formula; system; method; result
aqueous-phase [Cu(C2H7NO)2(H2O)2]2+; "octahedral, doublet, ligand bound by 2 alcohol OH and 2 amine N, protonated at coordinated alcohol O ×2; ligand, in any protonation state: ethanolamine"; ωB97M-V/SMD//B3LYP-D4 with no outer waters; "Wiberg index of the copper–amine nitrogen bond 0.26; Wiberg bond order from Cu to the ligand's alcohol OH 0.10; Cu–OH₂ bond order (Wiberg) 0.10"
aqueous [Cu(CH5N)(H2O)3]⁺ ion; "roughly seesaw, singlet, ligand bound by 1 amine N; ligand, in any protonation state: methylamine"; ωB97M-V/SMD//B3LYP-D4 with no outer waters; "Wiberg index of the copper–amine nitrogen bond 0.24; smallest Cu–O(water) Wiberg bond index (WBI) 0.06; max. WBI(Cu–OH2) 0.15"
[Cu(C2H4NO2)(H2O)] dissolved in water; "distorted T-shaped, singlet, ligand bound by 1 amine N and 1 carboxyl O; ligand, in any protonation state: glycinate"; ωB97M-V/SMD//B3LYP-D4 with no outer waters; "Wiberg index of the copper–amine nitrogen bond 0.24; Cu–O(carboxyl) Wiberg bond index 0.07; Cu–OH₂ bond order (Wiberg) 0.18"
[Cu(C3H6NO2)(H2O)] dissolved in water; "T-shaped, singlet, ligand bound by 1 amine N and 1 carboxyl O; ligand, in any protonation state: β-alaninate"; ωB97M-V/SMD//B3LYP-D4 with no outer waters; "Wiberg index of the copper–amine nitrogen bond 0.26; Cu–O(carboxyl) Wiberg bond index 0.07; Cu–OH₂ bond order (Wiberg) 0.17"